{"compound": "InB2N3", "space_group": "Cmc21, No. 36", "method": "PBEsol", "shear modulus (VRH average) [GPa]": 152.6, "Young's modulus E in the Hill approximation [GPa]": 383.7, "Poisson's ratio (Hill)": 0.257, "aggregate compressional wave velocity VP [km s⁻¹]": 8.844, "vt (polycrystal) [km s⁻¹]": 5.057}
{"compound": "ordered InP0.5As0.5", "space_group": "Pm, No. 6", "system": "Pm chemical order, 44% hetero-pairs", "method": "GFN1-xTB (tight binding)", "shear modulus (VRH average) [GPa]": 18.61, "Young's modulus E in the Hill approximation [GPa]": 50.61, "Poisson's ratio (Hill)": 0.359, "empirical Vickers hardness estimate [GPa]": 2.810, "aggregate compressional wave velocity VP [km s⁻¹]": 4.075, "vt (polycrystal) [km s⁻¹]": 1.908}
{"compound": "TaNb2ZrSi8", "space_group": "C222, No. 21", "method": "PET-OMat-S (machine-learned potential)", "shear modulus (VRH average) [GPa]": 117.5, "Young's modulus E in the Hill approximation [GPa]": 283.2, "Poisson's ratio (Hill)": 0.205, "aggregate compressional wave velocity VP [km s⁻¹]": 7.136, "vt (polycrystal) [km s⁻¹]": 4.347, "Debye temperature from elastic constants [K]": 577.2}
{"compound": "hcp Ni", "space_group": "P63/mmc", "experiment": "Ni (Fm-3m): shear modulus = 79.3 GPa (polycrystal), longitudinal speed of sound = 5.63 km/s (polycrystal, 293 K), transverse speed of sound = 3.15 km/s (298 K, isotropic average from elastic moduli); Ni (fcc, Fm-3m): Young's modulus = 205 GPa (288 K); Ni (phase not stated): Poisson's ratio = 0.31 (polycrystal, 298 K, wrought, value given for metal and its alloys)", "method": "MEAM (force field)", "shear modulus (VRH average) [GPa]": 89.60, "Young's modulus E in the Hill approximation [GPa]": 231.6, "structural energy difference ΔE relative to the fcc phase [meV per atom]": 9.97, "Poisson's ratio (Hill)": 0.292, "aggregate compressional wave velocity VP [km s⁻¹]": 5.851, "vt (polycrystal) [km s⁻¹]": 3.170}